Computed values

B6Sb (R-3m), (02-21) surface
functional: r²SCAN+rVV10
surface energy γ: 2.43 J/m2

Co<sub>6</sub>RhPt(20-21) surface (P-6m2)
functional: DFT-r2SCAN
surface energy γ: 2.29 J/m2

CdIn<sub>2</sub>SnAs<sub>4</sub>(100) surface (I-4)
functional: r²SCAN+rVV10
surface energy γ: 0.77 J/m2

NiAs-type IrSn(20-21) surface (P6<sub>3</sub>/mmc)
functional: DFT-r2SCAN
surface energy γ: 1.55 J/m2

K<sub>2</sub>Hg<sub>3</sub>Sn<sub>2</sub>(02-21) surface (R-3m)
functional: r²SCAN+rVV10
surface energy γ: 0.31 J/m2

CdSnSb<sub>2</sub>(114) surface (I-42d)
functional: r²SCAN+rVV10
surface energy γ: 0.63 J/m2

Na<sub>2</sub>Ti<sub>2</sub>NbTe<sub>5</sub>(011) surface (Pmm2)
functional: DFT-r2SCAN
surface energy γ: 0.40 J/m2

LiAlTe2 (Pna21), (110) surface
functional: DFT-r2SCAN
surface energy γ: 0.38 J/m2

caesium sulfide (Cs<sub>2</sub>S) (P6<sub>3</sub>/mmc), (10-11) facet
functional: r²SCAN+rVV10
surface energy γ: 0.07 J/m2

antifluorite Rb2Te (Fm-3m), (111) surface
functional: r²SCAN+rVV10
surface energy γ: 0.18 J/m2

AgMn<sub>2</sub>AlTe<sub>4</sub>(114) surface (P-4m2)
functional: r²SCAN+rVV10
surface energy γ: 0.56 J/m2

B<sub>2</sub>S(112) surface (I4<sub>1</sub>/amd)
functional: DFT-r2SCAN
remark: may be polar
surface energy γ: 1.87 J/m2

Ca<sub>4</sub>P<sub>2</sub>Te(100) surface (I-42d)
functional: DFT-r2SCAN
surface energy γ: 0.71 J/m2

Ni<sub>12</sub>Ga<sub>7</sub>GeAs<sub>4</sub>(21-31) surface (P-6m2), spin polarisation off
functional: DFT-r2SCAN
surface energy γ: 1.38 J/m2

Mn<sub>2</sub>GaC(10-12) surface (P6<sub>3</sub>/mmc)
functional: DFT-r2SCAN
surface energy γ: 1.52 J/m2

Mn<sub>3</sub>SnB(110) surface (Pm-3m)
functional: DFT-r2SCAN
surface energy γ: 1.61 J/m2

RaAu2S2 (I41/amd), (105) surface
functional: DFT-r2SCAN
surface energy γ: 0.48 J/m2

Sr2Th4H13 (Pmm2), (110) surface
functional: DFT-r2SCAN
surface energy γ: 0.83 J/m2

Fe<sub>5</sub>Pt<sub>3</sub>(213) surface (I4/mmm)
functional: DFT-r2SCAN
surface energy γ: 2.11 J/m2

HfZn<sub>3</sub>(211) surface (I4/mmm)
functional: DFT-r2SCAN
remark: perhaps lowered by a distortion
surface energy γ: 1.69 J/m2

MnCr2VTe6 (R-3), (10-11) surface
functional: DFT-r2SCAN
surface energy γ: 0.54 J/m2

diboron trisulfide (B<sub>2</sub>S<sub>3</sub>) (I2<sub>1</sub>3), (100) facet
functional: DFT-r2SCAN
surface energy γ: 0.24 J/m2

Nb<sub>6</sub>BiSb(201) surface (Pm-3)
functional: DFT-r2SCAN
surface energy γ: 2.01 J/m2

Li<sub>6</sub>Ta<sub>4</sub>Mn<sub>5</sub>H<sub>30</sub>(112) surface (I-4), spin polarisation off
functional: DFT-r2SCAN
surface energy γ: 1.07 J/m2